Computed values

compound & space group & case & experiment & theory & remark & result \\
\hline
Pb4SSe3 & Pmm2 & - & - & r²SCAN+rVV10 & - & hole effective mass (harmonic mean over directions) 0.204 mₑ \\
Al₂LuYO₆ & P3̄m1, #164 & - & - & revTPSS & - & hole effective mass (harmonic mean over directions) 1.150 mₑ \\
SnAg₂Br₆ & Fm3̄m, #225 & - & - & PBE & doubtful & hole effective mass (harmonic mean over directions) 1.211 mₑ \\
ScLa2AlO6 & R3 & - & - & r²SCAN & - & hole effective mass (harmonic mean over directions) 1.894 mₑ \\
33R-carborundum & R3m, #160 & -3% uniaxial strain along [1-100] & unstrained SiC (alpha, wurtzite, P63mc): hole mass = 1 m_e (300 K) & LDA & - & hole effective mass (harmonic mean over directions) 0.662 mₑ; uniaxial normal stress (compression negative) -14.68 GPa \\
Sc2InAlO6 & R3 & - & - & PBEsol & - & hole effective mass (harmonic mean over directions) 1.642 mₑ \\
SnGe3TeSe3 & Pm & +1.6% biaxial strain in the (001) plane & - & rVV10 & - & hole effective mass (harmonic mean over directions) 0.466 mₑ \\
ordered In₀.₅Al₀.₅N & R3m, #160 & on the lattice of InGaN2 & - & MS2 & - & hole effective mass (harmonic mean over directions) 0.306 mₑ \\
Cd5S3Se2 & R3m & - & - & PBEsol & - & hole effective mass (harmonic mean over directions) 0.232 mₑ \\
Pb₂SeSO₆ & Pm, #6 & - & - & PBEsol & - & hole effective mass (harmonic mean over directions) 1.891 mₑ \\
Al3P2As & P3m1 & +2.25% shear strain between [11-20] and [1-100] & - & PBE+D3 & - & hole effective mass (harmonic mean over directions) 0.335 mₑ \\
LiBiTi2O6 & R3 & - & - & PBEsol & - & hole effective mass (harmonic mean over directions) 1.952 mₑ \\
Ti₂N₂O & Cmc2₁, #36 & - & - & AM05 & doubtful & hole effective mass (harmonic mean over directions) 1.734 mₑ \\
ordered Hf₀.₅Ti₀.₅O₂ & I4̄m2, #119 & +2.25% shear strain between [110] and [001] & - & rSCAN & doubtful & hole effective mass (harmonic mean over directions) 2.574 mₑ \\
ScGe2SbSe5 & P3m1 & - & - & rVV10 & - & hole effective mass (harmonic mean over directions) 0.750 mₑ \\
ZrOS & F-43m & - & - & r²SCAN & - & hole effective mass (harmonic mean over directions) 0.550 mₑ \\
ordered InGa₀.₅Al₀.₅O₃ & R3, #146 & - & - & PBEsol & - & hole effective mass (harmonic mean over directions) 1.669 mₑ \\
Hf₃Si₃N₈ & C2, #5 & - & - & GLLB-SC & doubtful & hole effective mass (harmonic mean over directions) 3.092 mₑ \\
ordered Mg₀.₂₅Cd₀.₅Hg₀.₂₅Te & Pm, #6 & -2.25% uniaxial strain along [010], other dimensions held & - & PBEsol & - & hole effective mass (harmonic mean over directions) 0.155 mₑ; E_strain 3.715 meV atom⁻¹; uniaxial normal stress (compression negative) -1.470 GPa \\
Cd₃SeTe₂ & Imm2, #44 & - & - & PBE+D3(BJ) & - & hole effective mass (harmonic mean over directions) 0.148 mₑ \\
SrPbTi2O6 & Amm2 & - & - & PBE & doubtful & hole effective mass (harmonic mean over directions) 1.506 mₑ \\
beta-lutetium orthoborate & - & - & - & RPBE+U & - & hole effective mass (harmonic mean over directions) 1.304 mₑ \\
Ga5PAs4 & R3m & +1.5% biaxial strain in the (0001) plane & - & TPSS & - & hole effective mass (harmonic mean over directions) 0.114 mₑ \\
caesium tetrabromozincate & Pnma, #62 & +1.5% uniaxial strain along [010], other dimensions held & - & PBE & - & hole effective mass (harmonic mean over directions) 1.293 mₑ; E_strain 0.288 meV atom⁻¹; uniaxial normal stress (compression negative) 0.219 GPa \\
CsK₅S₆ & Amm2, #38 & - & - & r²SCAN & doubtful & hole effective mass (harmonic mean over directions) 2.929 mₑ \\
PbGe₂SiO₈ & P3, #143 & - & - & PBE & - & hole effective mass (harmonic mean over directions) 3.324 mₑ \\
Ga6Te2Se3S & Cm & - & - & r²SCAN+D3(BJ) & - & hole effective mass (harmonic mean over directions) 0.346 mₑ \\
YScAlN3 & C2/m & - & - & PBEsol & doubtful: the gap is so narrow that the bands may be inverted & hole effective mass (harmonic mean over directions) 0.403 mₑ \\
TeMoO₆ & P4/mbm, #127 & at 10 GPa & - & LDA & doubtful & hole effective mass (harmonic mean over directions) 1.696 mₑ \\
InGa4P5 & I-4 & - & - & LDA & - & hole effective mass (harmonic mean over directions) 0.186 mₑ \\
Mg₆S₂Se₃Te & P3m1, #156 & - & - & PBEsol & - & hole effective mass (harmonic mean over directions) 0.472 mₑ \\
ordered Ge₀.₅Sn₀.₅O₂ & F4̄3m, #216 & - & - & PBE & doubtful & hole effective mass (harmonic mean over directions) 2.658 mₑ \\